Computed values

adsorbed CH3C(CH2)CH2 on the Al/Cu-terminated (001) facet of the η2 phase of CuAl (lattice parameters a > c > b)
functional: rev-vdW-DF2
remark: this method missed its lab check
formation energy with CH4(g) and H2(g) as reference states: 2.34 eV

In-Ga-Zn oxide (amorphous, 2:3:1 metal atomic ratio), O atom (bonded to 1 Ga and 2 Zn at 1.83 to 1.89 Å), non-defective cell, melt-quench realization 6
functional: r2SCAN with semicore states
remark: such values missed their lab check; a learned potential made the glass
C_Q(¹⁷O): 4.68 MHz

fluorinated m-HfO2(-111), F areal density 18.3 × 10¹⁴ cm⁻², reaction Hf(hfac)3* + F* + Hhfac(g) → Hf(hfac)4* + HF(g) at a top Hf atom (originally bonded to 6 F; already out on the surface, 6.3 Å from its lattice site), restructured surface, 1.31 nm² supercell
functional: r2SCAN+rVV10
remark: not checked against measurements; crowded by its periodic images; the surface has many rebuilt forms, and lower ones may exist; the surface is metastable, as it has a lower form
ligand-uptake reaction energy: 0.17 eV

monoclinic HfO2 (space group #14), aluminum atom occupying a hafnium lattice site complexed with an aluminum atom occupying a hafnium lattice site, spin magnetic moments of 2 and 1 μB in charge states +2 and +1, respectively
functional: HISS
remark: the same atoms are lower as another defect; the host also self-traps holes; such values missed their lab check
vertical photoionization energy for hole emission from charge state +2: 2.58 eV

In-Ga-Zn oxide (amorphous, 2:1:3 metal atomic ratio), O atom (bonded to 3 In and 1 Zn; 3.14 Å from the defect) at an O vacancy (charge 0; the missing O was bonded to 3 In; nearest metals In at 1.9 Å, In at 2.0 Å, In at 2.6 Å, Ga at 2.7 Å and Ga at 3.2 Å)
functional: HSE06 on r2SCAN geometries
remark: such values missed their lab check; a learned potential made the glass
C_Q(¹⁷O): 2.31 MHz

c-In2O3, nitrogen in an interstitial position, net magnetization 1 μB (q = +4), 0 μB (q = +3), metastable geometry for q = +3
functional: DD-r2SCAN
remark: the same atoms are lower as another defect; the host itself traps this carrier about as well
(4+/3+) charge transition level above the VBM: 0.84 eV
(4+/3+) charge transition level below the CBM: 2.67 eV

alpha-quartz GeO2 (space group P3121), Mo migration by the interstitial mechanism, path: the lowest for long-range travel along one line, charge +2
functional: GGA-PBEsol
remark: a rival form or path lies close; the supercell may bias an open shell's anisotropy; not checked against measurements
rate of change of the diffusion barrier with equibiaxial tensile strain in the (001) plane: 28 meV/%
smallest signed change in migration barrier per unit tensile strain over all orientations, uniaxial stress along [100]: -1 meV/%
maximum strain derivative of the migration barrier over orientations, uniaxial stress along [100] (tensile strain positive): 15 meV/%

one S atom on free-standing monolayer h-BN with a single B vacancy whose 3 rim atoms are replaced by O
functional: r2SCAN+rVV10
remark: r2SCAN+rVV10 missed the one such barrier measured; bonds of the sheet break open; the atom probably desorbs more easily than it passes
energy barrier from its landing spot through the sheet to the opposite side: 2.54 eV

Si3Ge (space group P-4m2) in which Bi replaces 1.04% of the Si atoms (3.8×10²⁰ cm⁻³), ordered (non-random) alloy, ordered array of neutral dopants, site adjacent to 2 Si and 2 Ge atoms, undoped-host r2SCAN cell, site point group C2v, SOC off
functional: HSE06 on r2SCAN geometries
remark: this method missed its lab check; another form is close in energy, and other methods may prefer it
cc component of the optical mass tensor for undoped host bands rigidly filled to the same electron density: 0.350 m_e
rigid-band optical mass m*_opt perpendicular to c of the undoped crystal at matched electron density: 0.470 m_e

Bi single atom on free-standing 1H-phase MoS2 monolayer with one Re dopant occupying one Mo site
functional: RPBE on r2SCAN+rVV10 geometries
remark: the same calculation in r2SCAN+rVV10 missed its lab check; may not be converged
binding energy at the most stable site, relative to the free atom (positive = bound): 0.21 eV
lowest-energy-site energy with respect to an adatom on the pristine monolayer: -0.26 eV

amorphous In-Ga-O with In:Ga = 2:1, In atom (bonded to 5 O at 2.02 to 2.30 Å), non-defective cell, melt-quench realization 4
functional: r2SCAN with semicore states
remark: such values missed their lab check, which had only other elements; a learned potential made the glass
C_Q(¹¹⁵In): -357 MHz

amorphous In-Ga-O with In:Ga = 1:2, defects: none
functional: r2SCAN meta-GGA
remark: such values missed their lab check; a learned potential made the glass
mean size of the quadrupole coupling C_Q of ⁷¹Ga, highest of 8 quenched samples: 18.8 MHz
1σ sample-to-sample spread in the mean absolute ⁷¹Ga quadrupolar coupling constant C_Q across 8 quenched samples: 0.8 MHz

inward transport of atomic nitrogen at the ScSi (010) facet terminated by scandium, axes c < a < b, 10.3×10¹⁴ N atoms/cm² adlayer (6 per cell), weakest-bound atom, others on the surface, most stable surface site → most stable site ≤ 2.15 Å deep
functional: BEEF-vdW on rescaled rev-vdW-DF2 geometries
remark: not checked against measurements
overall ΔE‡ (no ZPE correction): 1.62 eV

OH-terminated α-Al2O3(0001) with 15.3 bridging OH nm⁻², band of the O-H stretch of OH bonded to two Al (one mode per cell) at the reacting site after the step O-SiMe3* + Al2Me6 → O-Al2Me5* + SiMe4 (earlier: SiMe3(NMe2) binds at O-H and loses NMe2 as HNMe2), cell area 1.4 nm²
functional: GGA-PBEsol
remark: the product may have lower forms
average length of the bonds undergoing the stretching vibration: 0.968 angstrom

Y–O bond cleavage by F⁻ in the yttrium silicate cluster model Y(OH)2(H2O)-OSi(OH)3 in aqueous solution, 3 added explicit waters, c(etchant) = 1 mol/L, via initial addition of the new group to the metal
functional: ωB97M-V/SMD//B3LYP-D4
remark: this method missed its lab check; the metal has fewer neighbors than in many solids, so may react far more easily than its film; the metal may hold too few waters; ωB97M-V's barriers on metals are below measured ones; forms with a further bridge, which can be much lower, were left out
electronic part (gas phase) of the Gibbs activation barrier at 25 °C: 72.9 kJ mol⁻¹
contribution of implicit solvation to the free energy of activation at 25 °C: -40.3 kJ mol⁻¹
vibrational zero-point term in the activation Gibbs energy at T = 25 °C: -2.1 kJ mol⁻¹
ΔH‡_thermal (25 °C, excl. ZPE): -2.4 kJ mol⁻¹
ΔG‡ − ΔH‡ at 25 °C (entropic term, −TΔS‡): 5.5 kJ mol⁻¹

grain boundary diffusion of Ge along the Σ3(111)[1-10] symmetric tilt boundary of fcc Cu
functional: GGA-PBEsol
remark: the same calculation in r2SCAN missed its lab check
Em(Ge_Cu–V_Cu) along [1-10]: 0.83 eV
Em(Ge_Cu–V_Cu) along [11-2]: 0.83 eV

MgZnO2:Ce (space group Pmc2₁) with Ce substituting 12.5% of Zn, [Ce_Zn] = 2.6×10²¹ cm⁻³, periodically doped ordered alloy, neutral impurities, r2SCAN cell parameters from before doping, excluding SOC
functional: TASK on r2SCAN geometries
remark: not checked against measurements; its carriers are neither clearly free nor bound
mean energy of the minority-spin Ce f level in the conduction band (above the valence band edge): 6.82 eV
bottom of the minority-spin Ce f level in the conduction band (above the valence band edge): 5.95 eV
top of the minority-spin Ce f level in the conduction band (above the valence band edge): 9.43 eV
filling of the minority-spin Ce f level in the conduction band: 0.0 %
share on Ce of the minority-spin Ce f level in the conduction band: 82 %

short-circuited Co/wz-Al0.75Y0.25N/Co heterostructure with all layers (0001)-oriented, monodomain film with 8 cation planes and abrupt contacts, chemically ordered with the minority cation in zigzag chains, lattice mismatch taken up by straining the hcp Co
functional: PBEsol with a finer k-mesh on r2SCAN+rVV10 geometries
remark: the same calculation in r2SCAN+rVV10 missed its lab check; includes any change in the interface's bonding
ΔφBn on switching P from pointing toward the electrode to pointing away from it: -0.26 eV

GaAl7N8 (space group Cm), interstitial Zn, an ordered alloy, in the growth that favours it most, with chemical potentials relative to the elements of 0 eV for Zn
functional: r2SCAN with HSE06 band edges
remark: a lower state may be missing; the defect may not keep this charge in a larger cell; not checked against measurements
energy of formation for net charge -3 with the electron chemical potential at the VBM: 24.41 eV

BN (space group F-43m), C on B's site next to C on B's site, charge +1, spin 1/2, about Cs symmetry, nucleus: B with 4 N at 1.55 to 1.60 Å, 2.56 Å from the atom with the most spin, mean of 2 alike
functional: DD-PBE0 on HSE06 geometries
isotropic ¹¹B hyperfine coupling constant: 5.38 MHz
A_dip(¹¹B) (A∥ = A_iso + 2A_dip): 1.23 MHz
e²qQ/h for ¹¹B: 0.51 MHz
net spin within the atom's Voronoi cell: 0.009 electrons

missing Al atom at the 180° domain boundary on (21-30) in wurtzite-phase AlN, IDB*, kink density 1 per 2.5 cells, wall displacement via kink migration, charge -3, wall coverage one defect per 123 Å²
functional: r2SCAN on r2SCAN+rVV10 geometries
remark: not checked against measurements; the wall is held partway through a step, so it depends on the defects' spacing; uncorrected for its images' field, which can attract the wall
defect–wall interaction energy, with attraction counted as positive: 0.704 eV

amorphous SiOₓ with x = 1.5 (modelled as Si44O66), reaction Si-Si + HCl → Si-Cl + H-Si of one molecule with one Si-Si bond, at one 2.37 Å bond picked as typical, with the attacked Si bonded to 3 O and 1 Si, and the leaving Si to 2 O and 2 Si at angles of 99°, 109° and 117° to the bond
functional: r2SCAN+rVV10
remark: the glass is a bond-switching model
ZPVE contribution to the reactant-complex energy (w.r.t. the infinitely separated molecule and glass): 0.07 eV
reaction-energy zero-point correction ΔZPE (free gas and pristine glass as reference): 0.10 eV

N3Ta4 (space group #139), molybdenum atom occupying a tantalum lattice site, B1-derived structure with ordered vacancies, energetically preferred inequivalent site
functional: r2SCAN meta-GGA
remark: not checked against measurements; the ideal crystal is unstable in this method
heat of solution of molybdenum (references: bulk Mo and bulk Ta): 1.13 eV

CN4Si2 (space group #41), iron atom occupying a silicon lattice site
functional: DD-RSH-CAM
remark: less sure for a partly filled d or f shell; this method missed its lab check
(+/0) charge transition level above the VBM: 0.91 eV
donor ionization energy (+/0): 6.55 eV
acceptor ionization energy (0/−): 1.64 eV
(0/−) charge transition level below the CBM: 5.82 eV
(−/2−) charge transition level above the VBM: 5.06 eV
(−/2−) charge transition level below the CBM: 2.39 eV

4H-CSi, rhodium atom occupying a silicon lattice site, 4H polytype, charge -1, spin 1, on the hexagonal site of Si, about Cs symmetry, nucleus: Si with 4 C at 1.85 to 1.89 Å, 3.08 Å from the atom with the most spin, mean of 2 alike
functional: HSE06 hybrid DFT
remark: the ground state is unsure; the isotropic part lacks core polarization
weakest principal silicon-29 hyperfine coupling: -7.89 MHz
median-magnitude eigenvalue of A(²⁹Si): -8.21 MHz
largest-magnitude principal value of the ²⁹Si hyperfine tensor: -9.39 MHz

single He atom on free-standing 1H-MoSe2 (monolayer), O_Se substitutional defect on the upper face
functional: RPBE-D3(0) on r2SCAN+rVV10 geometries
remark: r2SCAN+rVV10 missed its lab check on the few such cases measured
adsorption energy in the physisorption well on the upper side, negative if bound: -0.037 eV

solid Zn(tmeda)(C4H9)2 (C4H9 has SMILES C[CH-]CC), molecular crystal, space group C2/c, 2 formula units per primitive cell
functional: rev-vdW-DF2
remark: this method missed its lab check on differences between like compounds; this functional's sublimation energies depend on the pseudopotentials
vibrationless sublimation energy Δ_subE at 0 K: 121.2 kJ mol⁻¹
enthalpy of sublimation at 298 K, estimated as the static sublimation energy minus 2RT: 116.3 kJ mol⁻¹
E(unrelaxed isolated molecule) − E(crystal per molecule): 125.7 kJ mol⁻¹
negative of the intramolecular strain energy in the crystal: -4.5 kJ mol⁻¹

substitutional Zn on the Al site at the Σ5 (310)[001] symmetric tilt grain boundary in L1₂-ordered Al3Sc, A = 1.06 nm² per solute
functional: RPBE
remark: not checked against measurements
Rice-Wang change in work of separation per solute atom, solute at its most stable site on either fracture surface (negative if embrittling): 0.08 eV

lanthanum and vanadium co-doped HfO2, monoclinic P21/c polymorph, 6.25% and 6.25% of cation sites respectively, fully relaxed, single Hf28La2V2O64 SQS
functional: r2SCAN meta-GGA
remark: not checked against measurements
average high-frequency dielectric constant ε∞: 4.73

2-atom Ni cluster on TiN(111) capped by 1 ML F occupying the N sites of the following layer, most stable 3D or vertical isomer
functional: r2SCAN+rVV10
remark: an idealized termination
shortest Ni-Ni distance in the cluster: 2.13 angstrom
minimum distance to surface F atoms: 2.18 angstrom
net Bader charge of the cluster: 0.34 e
sum of the Hirshfeld spin moments of the cluster atoms: 2.4 μB
adhesion energy relative to the free cluster frozen in its supported geometry (positive = bound): 0.69 eV

CuAu-I ordered InGaAs2 (space group P-4m2), Zn on Ga's site next to a vacancy of As, an ordered alloy, in its lowest form at each charge
functional: r2SCAN meta-GGA
remark: not checked against measurements
relaxation volume of the defect with charge 0: -12.5 Å3
slope of the defect formation energy versus biaxial strain in the (001) plane (tensile positive) for charge state 0: 80 meV/%
formation energy change per unit tensile strain under uniaxial stress along [100] (tetragonal axes), lowest value over orientations, q = 0: -26 meV/%
strain coefficient of the formation energy (tension positive) for uniaxial loading along [100] of the tetragonal cell with free lateral relaxation, most positive over orientations, charge 0: 104 meV/%

metal–insulator–metal stack of o-Hf0.5Zr0.5O2 and two W(001) contacts, enriched in oxygen by 6.0 atoms per nm², O atom (bonded to 1 Al at 1.84 Å, 2 Zr at 2.12 to 2.29 Å and 1 W at 2.31 Å; bonded to the added Al; 1.4 Å outside the electrode's outer plane that the polarization points towards) at Al on W's site (0.6 Å outside the electrode's outer plane that the polarization points towards) in a stack
functional: LAK ΔSCF on r2SCAN geometries
remark: atoms' shifts narrowly missed their lab check; one small model of the interface; the stack has a lower, rebuilt form; the shift's zero is unsure by a few tenths of an eV
O 1s core-level shift from the average 3–5.5 Å-from-metal line of undefected orthorhombic Hf0.5Zr0.5O2: -0.07 eV